Task: estimate the r2SCAN + a Boltzmann size-effect model result for In4NiCa in Cmcm (J ⟂ [001] within the (100) surface plane, single crystal, Fuchs-Sondheimer-type diffuse surfaces with p = 0) (remark: not checked against measurements; its bulk resistivity comes from a calculation that missed its lab check).
Answer: ρ(295 K) of a square wire, w = h = 5 nm 55.9 μΩ·cm, ρ(295 K) of a square wire, w = h = 10 nm 39.3 μΩ·cm and ρ(295 K) of a square wire, w = h = 20 nm 30.4 μΩ·cm